Ba$_4$MnO$_5$ (P-1) / r2SCAN+U / magnetic moment: 0.0 μB per atom
Li2BaMg(PO4)2 (P-3) / r²SCAN / magnetic moment: 0.0 μB per atom
Ag$_5$Bi$_3$S$_7$ (R3m) / GGA-PBE / magnetic moment: 0.0 μB per atom
gamma-P3N5 (Imm2) / r²SCAN / magnetic moment: 0.0 μB per atom
Ag2TiO3 (Fddd) / r²SCAN / magnetic moment: 0.0 μB per atom
RuPtGa2 (Fm-3m) / r²SCAN / magnetic moment: 0.0 μB per atom
YMg2Si2 (P42/mnm) / r²SCAN / magnetic moment: 0.0 μB per atom
Cs$_2$MgTiS$_4$ (Fddd) / GGA-PBE / magnetic moment: 0.0 μB per atom